First-principles data

DFT-PBEsol gives Ca6N2PAs [P4/mmm] a hole mass (harmonic mean over directions) of 0.208 m_e.